Computed values

compound; symmetry; system; method; remark; result
ScB2C; Pmma; -; OFR2; -; density of states within about 0.4 eV of the Fermi level 0.259 states/eV per atom
W2Nb2S3Se5; Pm; neutral Va_Se (site 3 of 5), 24 atoms per supercell; rVV10; -; density of states within about 0.4 eV of the Fermi level 0.500 states/eV per atom
Y2ScAs2; P4/mbm; neutral As interstitial, 30-atom cell; HSE06 hybrid DFT; -; density of states within about 0.4 eV of the Fermi level 0.478 states/eV per atom
Pd5AuAl6; P2/m; -; SCAN; -; density of states within about 0.4 eV of the Fermi level 0.263 states/eV per atom
BiY6P2Te3; P-1; neutral H_i, 36 atoms per supercell; r2SCAN meta-GGA; -; density of states within about 0.4 eV of the Fermi level 0.297 states/eV per atom
Au3Ba2Ge; Pmm2; Pd_Au (next to 3 Au), dopant: Pd, 16.7%; DFT-LDA; -; density of states within about 0.4 eV of the Fermi level 0.536 states/eV per atom
BiCu3Se4; Pmn21; -; GGA-PBEsol; -; density of states within about 0.4 eV of the Fermi level 0.610 states/eV per atom
RhIr3Y2; R-3m; -; rMS-RPBEl; -; density of states within about 0.4 eV of the Fermi level 0.748 states/eV per atom
MoNb2N3; P-6m2; O_N (site 2 of 3), on 1 of 24 sublattice sites; GGA-PBEsol; -; density of states within about 0.4 eV of the Fermi level 0.436 states/eV per atom
CuPS; Pnma; neutral S_i, 24 atoms per supercell; GGA-PBEsol; -; density of states within about 0.4 eV of the Fermi level 0.109 states/eV per atom
MnFe3Si4; R3; Ge substituting for Si (next to 6 Fe, 1 Mn and 6 Si), 1 in 16; vdW-DF-cx; -; "density of states within about 0.4 eV of the Fermi level 0.873 states/eV per atom; spin polarisation near the Fermi level -7.32 %; net spin moment of the cell 3.168 μB; largest spin moment on one atom 0.471 μB"
PbSnRh; Ima2; -; GGA-PBEsol; -; "density of states within about 0.4 eV of the Fermi level 0.478 states/eV per atom; energy of mixing from RhSn2 and RhPb2 in the I4/mcm structure 17.02 meV/atom"
Sn2Eu2O7 pyrochlore; -; -; vdW-DF2; -; "density of states within about 0.4 eV of the Fermi level 0.551 states/eV per atom; spin polarisation near the Fermi level 99.55 %; largest spin moment on one atom 5.985 μB"
CoTa2; I4/mcm; -; HISS; -; density of states within about 0.4 eV of the Fermi level 0.616 states/eV per atom
Ba4CaAl5Sn; P-6m2; Pb substituting for Sn, 1 in 4; r2SCAN meta-GGA; doubtful; density of states within about 0.4 eV of the Fermi level 0.303 states/eV per atom
Co3NiSi8; P4/mmm; -; r2SCAN-L; -; density of states within about 0.4 eV of the Fermi level 0.279 states/eV per atom
Pt2Rh3Ru5; P3m1; Cu_Rh (site 3 of 3), dopant: Cu, 16.7%; WC; -; density of states within about 0.4 eV of the Fermi level 1.136 states/eV per atom
Bi2Zr4Sb; I-42d; -; r2SCAN meta-GGA; -; density of states within about 0.4 eV of the Fermi level 0.720 states/eV per atom
V3TaTe8; P-6m2; As_Te (site 4 of 4), on 1 of 24 sublattice sites; r2SCAN+D3(BJ); -; "density of states within about 0.4 eV of the Fermi level 0.454 states/eV per atom; spin polarisation near the Fermi level 39.45 %; largest spin moment on one atom 1.442 μB"
MAX-phase GaMo2C; -; Li_Ga, on 1 of 8 sublattice sites; HSE06 hybrid DFT; -; density of states within about 0.4 eV of the Fermi level 0.396 states/eV per atom
CaMg2Cu2; I4/mmm; Zn substituting for Cu, 1 in 10; HSE06 hybrid DFT; -; density of states within about 0.4 eV of the Fermi level 0.395 states/eV per atom
AlPtCaBa; R3m; Au_Pt, dopant: Au, 25%; HSE06 hybrid DFT; -; density of states within about 0.4 eV of the Fermi level 0.742 states/eV per atom
Hf4Co7Si6; Im-3m; Al substituting for Co (6-fold site), 1 in 14; v2-sregTM; -; density of states within about 0.4 eV of the Fermi level 0.588 states/eV per atom
NiSi2; Fm-3m; -; DFT-LDA; -; density of states within about 0.4 eV of the Fermi level 0.290 states/eV per atom
CoCrGe; P63/mmc; As_Ge, on 1 of 12 sublattice sites; GGA-PBEsol; -; "density of states within about 0.4 eV of the Fermi level 1.034 states/eV per atom; spin polarisation near the Fermi level 24.65 %; net spin moment of the cell 26.67 μB; largest spin moment on one atom 1.706 μB"
La2Pd2Bi; P4/mbm; neutral La vacancy, 30-atom cell; r2SCAN+SOC; -; density of states within about 0.4 eV of the Fermi level 0.565 states/eV per atom
In3ZnPt4Mg4; P-43m; -; r2SCAN+D3(BJ)-ATM; -; density of states within about 0.4 eV of the Fermi level 0.400 states/eV per atom
Ga8RuCo5Fe2; I4/mmm; -; r2SCAN meta-GGA; -; "density of states within about 0.4 eV of the Fermi level 0.479 states/eV per atom; largest spin moment on one atom 2.693 μB; energy of mixing from FeCo3Ga4 and FeRu3Ga4 in the P4/mmm structure 3.433 meV/atom"
Ti2AlN; R3m; -; optB88-vdW; -; density of states within about 0.4 eV of the Fermi level 0.470 states/eV per atom
Sn8CuAu7; P-3m1; neutral Au_Sn (site 3 of 4), 48 atoms per supercell; r2SCAN meta-GGA; -; density of states within about 0.4 eV of the Fermi level 0.326 states/eV per atom
NiIr7Fe4; P-3m1; Ru_Fe (site 1 of 2), dopant: Ru, 25%; r2SCAN meta-GGA; -; "density of states within about 0.4 eV of the Fermi level 0.950 states/eV per atom; spin polarisation near the Fermi level -14.73 %; net spin moment of the cell 10.79 μB; largest spin moment on one atom 3.100 μB"
CuAg3Co3; R3m; Au_Ag (site 2 of 3), dopant: Au, 8.33%; GGA-PBEsol; -; "density of states within about 0.4 eV of the Fermi level 0.798 states/eV per atom; spin polarisation near the Fermi level -59.82 %; net spin moment of the cell 20.15 μB; largest spin moment on one atom 1.751 μB"